First-principles data

Crystal, Space group, System, Functional, Density of electronic states g(E) within roughly 0.2 eV on either side of the Fermi level [states/eV per atom], Spin polarisation near the Fermi level [%], Largest atomic spin magnetic moment [μB]
VSn₂S₂Se₄, "C2/m, monoclinic", "2D form, 1L nanosheet", MS2, 0.193, 71.29, 1.193